Calculated properties

GGA-PBEsol run on Ba2BiTaO6 in R-3, at 3 GPa finished: change in volume = -2.119 %
TM run on Cu3SiTe4 in I-42m finished: density of states within about 0.2 eV of the Fermi level = 0.461 states/eV per atom
GGA-PBEsol run on Sc3Ga2Al3N8 in Cmm2 finished: electron effective mass = 0.46 electron masses
rVV10 run on C4F4S3 in P-1 finished: density = 2.124 g/cm³, mean distance to the nearest neighbour = 1.514 Å, lattice constant a = 6.896 Å, lattice constant b = 7.359 Å, lattice constant c = 7.362 Å, mean distance from the F site to its first shell of neighbours = 1.518 Å
MACE-MPA-0 (machine-learned potential) run on ZrCoNi6 in P4/mmm finished: shear modulus (Hill average) = 78.06 GPa, Young's modulus (Hill average) = 205.8 GPa, elastic constant C11 = 293.0 GPa, elastic constant C12 = 117.8 GPa, elastic constant C13 = 153.6 GPa, elastic constant C33 = 260.0 GPa
HSE run on ZrSnTeS3, ultrathin sheet finished: calculated band gap = 0.00 eV
BEEF-vdW run on LiNbPt2 in P4/mmm, (001) in-plane biaxial strain of +2% finished: volume = 15.1 Å³ per atom
GGA-PBEsol run on TiIrSi in Pnma, +0.5% uniaxial strain along [001] finished: density of states within about 0.4 eV of the Fermi level = 0.645 states/eV per atom, energy relative to the unstrained cell = 0.330 meV/atom, uniaxial stress, positive in tension = 1.530 GPa
HSE run on Na2AlNiO4 in P2/m (remark: not the ground state) finished: largest spin moment on one atom = 0.891 μB
HSE run on TiVO4 in I41md, +2% uniaxial deformation along [100], cell otherwise fixed finished: magnetic moment = 0.17 μB per atom
PET-OMat-S (machine-learned potential) run on LiGe6 in Cmcm (remark: without LO-TO splitting) finished: highest zone-center phonon = 262 cm⁻¹
revTPSS run on Ta2TiCo9 in R3m (remark: doubtful: it includes the strain energy of another functional's geometry) finished: formation energy = -0.23 eV per atom
LDA run on 1T-MoS2 in P-3m1, at 2 GPa finished: density of states within about 0.2 eV of the Fermi level = 0.420 states/eV per atom, mean Fermi velocity = 3.952 10⁵ m/s
PET-OMat-S (machine-learned potential) run on PbSi4C5 in Cm finished: formation energy = 0.16 eV per atom
HSE run on LaTa2Sn2 in I4/mmm, constrained to the LaTa2Ge2 lattice finished: density of states within about 0.2 eV of the Fermi level = 0.239 states/eV per atom
SG4 run on TiWSe4 in P2/m finished: density of states within about 0.2 eV of the Fermi level = 0.575 states/eV per atom
HSE06+D3(BJ) run on C6H6Te6 in P21/c (remark: doubtful) finished: hole mass (harmonic mean over directions) = 1.145 m_e
HSE run on Cd2HgSnTe4 in P1 finished: density = 6.408 g/cm³, mean distance to the nearest neighbour = 2.848 Å, lattice constant a = 4.546 Å, lattice constant b = 7.652 Å, lattice constant c = 7.889 Å, mean distance from the Sn site to its 4 nearest neighbours = 3.069 Å
r²SCAN run on Fe5Ga in P4/mmm finished: elastic constant C13 = 127.5 GPa, elastic constant C33 = 223.3 GPa, elastic constant C44 = 87.77 GPa, largest spin moment on one atom = 2.884 μB, Poisson's ratio (Hill average) = 0.338
LDA (VWN) run on FeB-type MnB in Pnma, +1.5% biaxial strain in the (010) plane finished: magnetic moment = 0.90 μB per atom; vs experiment: unstrained MnB (Pnma): saturation moment per atom 0.96 μB (0 K)
HSE run on TiRhAuSn in F-43m (remark: without LO-TO splitting) finished: highest zone-center phonon = 184 cm⁻¹
HSE run on Zn4Ag4Bi3Sb in I4mm (remark: doubtful: it relaxed to a cell whose proportions differ from the given one's by over 8%) finished: calculated band gap = 0.00 eV
GGA-PBEsol run on Rb2PbSn2Se4 in C2/m finished: volume = 31.6 Å³ per atom
MS1 run on BaTeBr in Immm (remark: doubtful) finished: electron effective mass = 0.18 electron masses
GGA-PBEsol run on Ti4CrCu3 in P4/mmm finished: formation energy = -0.06 eV per atom
vdW-DF3-opt1 run on Zr2C3 in Cmcm (remark: doubtful: it includes the strain energy of another functional's geometry) finished: formation energy = -0.18 eV per atom
HSE run on NpAs2 in Cmce finished: magnetic moment = 1.23 μB per atom
HSE06+D3(BJ) run on InGa3S4 in R3m, at a pressure of 4 GPa finished: calculated smallest direct gap = 2.319 eV
r²SCAN+D3(BJ) run on CH5NS2 in Pc, at a pressure of 4 GPa finished: volume = 10.6 Å³ per atom
r²SCAN+D3(BJ) run on CN2OSe2 in P212121, at a pressure of 1 GPa finished: longest distance from C to its first shell of neighbours = 1.165 Å, change in volume = -5.742 %
HSE run on FeSn2 in Fddd finished: magnetic moment = 0.85 μB per atom
HSE run on La5AgS8 in I-4, (100) in-plane biaxial strain of -0.8% (remark: doubtful) finished: hole mass (harmonic mean over directions) = 1.178 m_e